Computed values

Crystal; Symmetry; Theory; DOS within ~0.4 eV of E_F [states/eV per atom]
SrZrIn₆; P4/mmm; r2SCAN; 0.450